DFT results

Ga2Al3P2As3 (space group No. 160) was studied in PET-MAD-S 1.6 (machine-learned potential), where its lowest ω_opt(Γ) (< 0 if imaginary) equals 52.72 cm^-1, its Tr(κL)/3 at 300 K equals 35.68 W m⁻¹ K⁻¹, its basal-plane (⊥ c) lattice thermal conductivity at T = 300 K equals 42.13 W m⁻¹ K⁻¹ and its isotropic average of the lattice thermal conductivity tensor at 300 K in the absence of isotopic disorder equals 36.21 W m⁻¹ K⁻¹.
HfPdCuIn (space group No. 216) (+4.5% biaxial strain in the (110) plane, other dimensions held) was studied in DFT (r2SCAN), where its lowest ω_opt(Γ) (< 0 if imaginary) equals 66.60 cm^-1.